Computed values

| Compound | Case | Method | Remark | Barrier height ΔE‡ referenced to the adsorbed reactant state [eV] | Transition state energy E_TS referenced to the non-interacting reactants [eV] | Backward activation energy from the adsorbed product complex [eV] | Overall activation energy (maximum energy increase from any state to any later state, including desorption) [eV] |
|---|---|---|---|---|---|---|---|
| α-cristobalite SiO₂(101) at a hydroxyl coverage of 4.9 nm⁻² (one OH per silanol Si) | reaction O-AlEt2* + N2O → O-AlEt(OEt)* + N2 (oxidant's insertion; following O-H* + AlEt3 → O-AlEt2* + C2H6; the grafted Al is bonded to one O and one OH of the surface), computational cell spanning 1.63 nm^2 | r2SCAN+rVV10 | not checked against measurements | 1.46 | 1.18 | 5.20 | 1.46 |